Computed values

We ran vdW-DF3-opt1 on As3N5 (C2/c, no. 15) (under 20 GPa pressure) and found that its mean electron effective mass is 0.31 electron masses.